Calculated properties

compound	space group	theory	remark	electron effective mass [m₀]
Ga4Te2SeS	Pm	rev-vdW-DF2	doubtful: the gap is so narrow that the bands may be inverted	0.13